{"formula": "MgNiFeRuO6", "sg": "R3", "xc": "DFT-r2SCAN", "shear elastic modulus [GPa]": 80, "Young's modulus of elasticity [GPa]": 210}
{"formula": "GeV2S4", "sg": "Fd-3m", "xc": "DFT-HSE06", "calculated bandgap energy [eV]": 0.1}
{"formula": "Y2ZnAs2Se", "sg": "R-3m", "xc": "r2SCAN+rVV10", "formation enthalpy [eV/atom]": -1.4}
{"formula": "Zn3Sb2P4", "sg": "P21/c", "case": "no spin", "xc": "r2SCAN+rVV10", "formation enthalpy [eV/atom]": -0.2}
{"formula": "ScTiOsO6", "sg": "P312", "xc": "r2SCAN+U", "formation enthalpy [eV/atom]": -2.6}
{"formula": "CaCdSe2", "sg": "R-3m", "xc": "DFT-r2SCAN", "crystallographic density Dx [g cm⁻³]": 5.25, "energy relative to competing phases [meV/atom]": 77, "cohesive energy of the solid [eV/atom]": 3.52}
{"formula": "MnVO4", "sg": "Cm", "xc": "r2SCAN+U", "maximum local magnetic moment [Bohr magnetons]": 3.37, "magnetization [T]": 0.00, "energy advantage of parallel spin alignment over the best alternative arrangement [meV per magnetic atom]": -1.1}
{"formula": "Cd2AuGaS4", "sg": "I-42m", "xc": "DFT-HSE06", "calculated bandgap energy [eV]": 1.4}
{"formula": "Ca3TiO5", "sg": "C2/m", "xc": "DFT-r2SCAN", "formation enthalpy [eV/atom]": -3.3}
{"formula": "Ca3TiOS4", "sg": "Pnnm", "xc": "DFT-r2SCAN", "average volume per atom [Å3/atom]": 21}
{"formula": "CsTaS4", "sg": "P21", "xc": "G0W0@r2SCAN", "minimum direct gap from r²SCAN-based G₀W₀ [eV]": 2.91, "Eg,dir − Eg (G0W0 on r2SCAN) [eV]": 0.05}
{"formula": "Mg2NbN3", "sg": "Cmc21", "xc": "DFT-r2SCAN", "net magnetization [Bohr magnetons per atom]": 0.0}
{"formula": "Cd3ZnTe4(100) slab", "sg": "P-43m", "xc": "r2SCAN+rVV10", "surface energy [J/m2]": 0.5}
{"formula": "FeInHf2O6", "sg": "P21/c", "xc": "r2SCAN+U", "average volume per atom [Å3/atom]": 14}
{"formula": "K2CuCo2(SH)S3", "sg": "Aem2", "case": "element: Co", "xc": "PBEsol+U+V (U and V by linear response)", "maximum local magnetic moment (PBEsol+U+V) [Bohr magnetons]": 2.43}
{"formula": "Ti2Si5", "sg": "Cmcm", "xc": "DFT-r2SCAN", "average volume per atom [Å3/atom]": 16}